Simulation summary

Within DFT (r2SCAN), 30° Shockley partial dislocation with an Cl interstitial in cubic silicon (Si) (Fd-3m) (Burgers vector 1/6⟨112⟩, line along ⟨110⟩, glide plane (111), core structure: glide set, with its core atoms paired along the line, one defect per 15.4 Å of line) (remark: this method missed its lab check) is found to have an Eb to the dislocation (Eb > 0 attractive), EF − E_VBM = 0.14 eV of 1.71 eV and an Eb to the dislocation (Eb > 0 attractive), EF − E_VBM = 0.73 eV of 2.89 eV.